First-principles data

## SnGeBi4Te8, point defect Sb_{Bi} (site 1 of 2) in a sheet, x_Sb = 25%
DFT-PBEsol results
ionization energy: 4.89 eV

## orthorhombic W2TiMoS8 [Pmm2], point defect O_{S} (next to 2 Mo and 1 W), site fraction 1/32
GFN1-xTB (tight binding) results
density of states within about 0.4 eV of the Fermi level: 0.376 states/eV per atom